Crystal  System  Theory  Remark  ¹⁷O NMR quadrupolar coupling parameter C_Q [MHz]
a-InGaZnO4 model prepared by cooling at 3 K/ps  O atom (bonded to 1 In, 2 Ga and 1 Zn; 2.49 Å from the defect) at an O vacancy holding one H (charge -1; as H on metal; the missing O was bonded to 3 Ga; nearest metals Ga at 1.9 Å, Ga at 2.4 Å, Ga at 2.5 Å, Ga at 2.7 Å and Zn at 3.4 Å)  HSE06 on r2SCAN geometries  such values missed their lab check; a learned potential made the glass; it may ionize in a larger cell; metals trap two of the electrons, and in HSE06 such forms are almost never as stable as charge +1  3.55